r2SCAN+D3(BJ) run on ordered Hf0.6Ti0.4Se1.8Te0.2 [P3m1, no. 156] finished: electronic density of states near the Fermi level (within about 0.4 eV) = 0.209 states/eV per atom
DFT-r2SCAN run on Nb4Ru [C2/m], (100) surface, 12.9 Å film finished: E_vac − EF = 3.46 eV
r2SCAN+rVV10 run on Ni2CoSb [P4/mmm, no. 123], Sn_Sb, Sn doping level: 12.5% finished: electronic density of states near the Fermi level (within about 0.4 eV) = 0.843 states/eV per atom
DFT-PBEsol run on La2Ni3Au4 [Fmmm] finished: formation enthalpy = -0.50 eV atom⁻¹
DFT-HSE06 run on V2BaF6 [P-31m, no. 162], neutral Va_V, 27-atom simulation cell (remark: not the ground state; doubtful: the run may have ended in a false, metastable or unconverged electronic or spin state) finished: calculated largest eigenvalue gap in the neighborhood of the Fermi level = 2.444 eV, calculated energy gap between occupied and unoccupied states = 0.000 eV
DFT-PBEsol run on SnPdZr(010) slab [Pnma, no. 62], film thickness 9.0 Å finished: E_vac − EF = 4.41 eV
r2SCAN+D3(BJ)-ATM run on GaKSb4 [Pnma, no. 62], neutral Va_Sb (site 3 of 4), supercell size: 48 atoms, reference: pure elements finished: formation energy E_f = 1.71 eV
DFT (LDA) run on AuCo2Sc4(0001) slab [R-3m, no. 166], film thickness 7.1 Å (remark: doubtful: it includes the strain energy of another functional's geometry) finished: specific surface energy = 1.41 J m-2